DFT results

compound & space group & system & theory & result \\
\hline
rutile stannic oxide & - & +1.5% isotropic strain within the (110) plane & PBEsol & lowest Γ-point phonon frequency excluding acoustic modes (imaginary reported as negative) 118.7 1/cm \\
BrCs4N & P-43m & - & PET-OMat-S (machine-learned potential) & heat of formation -0.22 eV per atom \\